First-principles data

Calculations on perovskite SrZrO3 with 1 La for Sr and 1 K for Sr in 8 formula units (lowest arrangement found, stress-free, space group Pm, pseudocubic axes a ≤ b ≤ c) with DFT-PBEsol (remark: not checked against measurements; includes local shifts around the defects) yield a mean polar displacement of Zr along a of 0.000 Å, a mean polar displacement of Zr along b of 0.011 Å and a mean polar displacement of Zr along c of 0.021 Å.